Simulation summary

1. monoclinic BaCaV2O7 (space group No. 5): r2SCAN meta-GGA elastic Debye temperature 338.1 K
2. hexagonal Os2B3 (space group No. 194): HSE06 hybrid DFT elastic constant C44 241.7 GPa, Poisson's ratio (Hill average) 0.241, longitudinal speed of sound in a polycrystal 6.842 km/s, transverse speed of sound in a polycrystal 3.996 km/s, elastic Debye temperature 624.5 K
3. tetragonal Ag2CuInS4 (space group No. 121): PET-OMat-S (machine-learned potential) (remark: without LO-TO splitting) top optical phonon 290 cm-1
4. orthorhombic TaW2B4 (space group No. 71): DFT (PBEsol) energy of formation -0.54 eV/atom